bare Ru(0001) surface, band of the rock of CH3 bonded to N (mixed with the antisymmetric N-C stretch of CH3 bonded to N; the 3rd highest in wavenumber of 3 such; 6 modes per cell) at the reacting site after the step Ti(NMe2)4 → Ti(NMe2)3* + NMe2*, computational cell 1.0 nm² in area
functional: r²SCAN+rVV10
remark: such values missed their lab check in r2SCAN+rVV10; the product may have lower forms
lower end of the band's harmonic frequency range: 1036 1/cm
upper end of the band's harmonic frequency range: 1084 1/cm

(0001)-oriented α-Al2O3 with a hydroxylated surface (15.3 bridging OH sites/nm²), band of the bend of OH bonded to two Al (mixed with the Si-O stretch of O bonded to two Al and Si; the higher in wavenumber of 2 such; 7 modes per cell) at the reacting site before the step O-SiMe3* + ZnEt2 → O-ZnEt* + SiMe3Et (earlier: SiMe3(NMe2) binds at O-H and loses NMe2 as HNMe2), computational cell 1.4 nm² in area
functional: r²SCAN+rVV10
remark: such values missed their lab check in r2SCAN+rVV10
lower end of the band's harmonic frequency range: 895 1/cm
upper end of the band's harmonic frequency range: 965 1/cm
harmonic wavenumber ν̃ probed by a surface-normal electric field: 944 1/cm
harmonic wavenumber for an electric field parallel to the surface: 919 1/cm

clean (2 × 1) Si(001) surface, band of the bend of GeH bonded to three Si (2 modes per cell) at the reacting site after the step H2O(g) → OH* + H* (at the two atoms of one dimer (bare Si and bare Ge)), computational cell 2.4 nm² in area
functional: r²SCAN+rVV10
remark: the product may have lower forms
lower end of the band's harmonic frequency range: 545 1/cm
upper end of the band's harmonic frequency range: 572 1/cm

HfO2(-111) (monoclinic, clean surface), band of the rock of CH3 bonded to N (mixed with the antisymmetric N-C stretch of CH3 bonded to N; the 3rd highest in wavenumber of 3 such; 5 modes per cell) at the reacting site after the step SiMe2(NMe2)2 → SiMe2(NMe2)* + NMe2*, computational cell 1.3 nm² in area
functional: r²SCAN+rVV10
remark: such values missed their lab check in r2SCAN+rVV10; the product may have lower forms
lower end of the band's harmonic frequency range: 1065 1/cm
upper end of the band's harmonic frequency range: 1140 1/cm